compound & space group & method & remark & result \\
\hline
TaNi & Pm-3m & MACE-MPA-0 (machine-learned potential) & doubtful: the cell is unstable against strain in DFT & single-crystal elastic constant C11 139.1 GPa; single-crystal elastic constant C12 201.5 GPa; single-crystal elastic constant C44 48.59 GPa \\
CuSnF$_{6}$ & P-31c & SevenNet-l3i5 (machine-learned potential) & - & single-crystal elastic constant C11 46.78 GPa; single-crystal elastic constant C12 17.68 GPa; single-crystal elastic constant C13 24.63 GPa; single-crystal elastic constant C33 85.89 GPa; single-crystal elastic constant C44 -85.27 GPa \\
CrGa$_{2}$ & P6/mmm & PET-OMat-S (machine-learned potential) & - & single-crystal elastic constant C11 86.53 GPa; single-crystal elastic constant C12 105.0 GPa; single-crystal elastic constant C13 40.23 GPa; single-crystal elastic constant C33 110.1 GPa; single-crystal elastic constant C44 27.79 GPa \\
InAl$_{6}$BN$_{8}$ & P3m1 & PET-OMat-S (machine-learned potential) & doubtful: the cell is unstable against strain in DFT & single-crystal elastic constant C11 146.3 GPa; single-crystal elastic constant C12 301.1 GPa; single-crystal elastic constant C13 95.14 GPa; single-crystal elastic constant C33 395.6 GPa; single-crystal elastic constant C44 74.06 GPa \\
TiCoNi$_{2}$Ge$_{2}$ & P4mm & r²SCAN & doubtful: the cell is unstable against strain in DFT & single-crystal elastic constant C11 146.0 GPa; single-crystal elastic constant C12 183.5 GPa; single-crystal elastic constant C13 113.4 GPa; single-crystal elastic constant C33 285.5 GPa; single-crystal elastic constant C44 34.60 GPa \\
Pb3STe2 & P3m1 & MACE-MPA-0 (machine-learned potential) & - & single-crystal elastic constant C11 25.50 GPa; single-crystal elastic constant C12 36.73 GPa; single-crystal elastic constant C13 9.97 GPa; single-crystal elastic constant C33 46.05 GPa; single-crystal elastic constant C44 6.84 GPa \\
CSe$_{2}$ & P4$_{2}$/mnm & MACE-MPA-0+D3(BJ) (machine-learned potential) & - & single-crystal elastic constant C11 9.77 GPa; single-crystal elastic constant C12 10.34 GPa; single-crystal elastic constant C13 13.76 GPa; single-crystal elastic constant C33 18.77 GPa; single-crystal elastic constant C44 4.12 GPa \\
AuBiS$_{2}$ & R-3m & SevenNet-0 (machine-learned potential) & - & single-crystal elastic constant C11 -284.7 GPa; single-crystal elastic constant C12 481.5 GPa; single-crystal elastic constant C13 69.06 GPa; single-crystal elastic constant C33 88.41 GPa; single-crystal elastic constant C44 -435.7 GPa \\